compound & theory & nearest-neighbour distance to Ni at the preferred adsorption site [Å] & Δz from the clean surface's topmost atom, at the most stable binding site [Å] & Bader partial charge at the energetically preferred site [e] & size of the adatom's Hirshfeld spin moment at its lowest-energy binding site [Bohr magnetons] \\
\hline
a single Sn adatom on Ni(100) & RPBE & 2.62 & 1.93 & 0.36 & 0.13 \\